DFT results

[vdW-DF-C09] orthorhombic Cu1 Pd1 Ti4 (space group Cmmm): density of states within about 0.4 eV of the Fermi level = 0.747 states/eV per atom
[MS0] monoclinic Hf1 N1 Ti1 Zn1 (space group P2/m), (1,1) superlattice: density of states within about 0.4 eV of the Fermi level = 0.458 states/eV per atom
[WC] tetragonal As1 In2 P1 (space group P4/mmm), (1,1) superlattice: density of states within about 0.4 eV of the Fermi level = 0.523 states/eV per atom
[HSE12] CaMgLa2Ga8 (space group P-4m2), 2 + 2 superlattice: density of states within about 0.4 eV of the Fermi level = 0.403 states/eV per atom
[LDA] cubic Ga1 Pd1 (space group Pm3̄m): density of states within about 0.4 eV of the Fermi level = 0.346 states/eV per atom
[HSE06] rhombohedral Ge1 P2 Zn1 (space group R3m): density of states within about 0.4 eV of the Fermi level = 0.046 states/eV per atom
[r²SCAN] monoclinic B1 C1 Ru1 (space group P2₁/m), (2,2) superlattice: density of states within about 0.4 eV of the Fermi level = 0.398 states/eV per atom
[HSE06] monoclinic Ag1 Au1 Ti2 (space group P2/m), (2,2) superlattice: density of states within about 0.4 eV of the Fermi level = 0.540 states/eV per atom, spin polarisation near the Fermi level = -3.10 %, largest spin moment on one atom = 1.233 μB
[mTASK] tetragonal Ni1 P2 U1 (space group P4/nmm): density of states within about 0.4 eV of the Fermi level = 0.920 states/eV per atom, spin polarisation near the Fermi level = 49.95 %, largest spin moment on one atom = 1.850 μB
[LDA (VWN)] SrMg3Ag2 (space group P6/mmm): density of states within about 0.4 eV of the Fermi level = 0.526 states/eV per atom
[HSE06] tetragonal Au1 In4 Rh1 (space group P4/mmm): density of states within about 0.4 eV of the Fermi level = 0.360 states/eV per atom
[OFR2] Sr2Ag2AsBi (space group P3m1): density of states within about 0.4 eV of the Fermi level = 0.085 states/eV per atom